DFT results

With r²SCAN+rVV10, we obtain for the reaction Se-Se + HCl → Se-Cl + H-Se of one molecule with one Se-Se bond in GeSe2 (amorphous) (at one 2.4 Å bond picked for a low transition state, with the attacked Se bonded to 1 Ge and 1 Se, and the leaving Se to 1 Ge and 1 Se at an angle of 94° to the bond, before the molecule comes) (remark: a learned potential made the glass) a net Bader charge of the selenium atom under attack of -0.17 e and a Bader charge q(Se) of the leaving atom of -0.29 e.